HISS predicts that YHfPdCu (F-43m) has a computed band gap of 0.00 eV.
hybrid DFT (HSE06) gives CdHgTe2 (R3m) a computed band gap of 0.52 eV.
r2SCAN+rVV10 gives MgPd2Ga (P4/mmm) a density of states within about 0.2 eV of the Fermi level of 0.377 states/eV per atom.
MN15 predicts that Na2HgSe2 (I4/mmm) (-1.6% biaxial strain in the (001) plane) has a computed band gap of 3.17 eV.